Computed values

1. PrNdPm2N4 [P2/m, no. 10]: r²SCAN mean electron mass 0.12 electron masses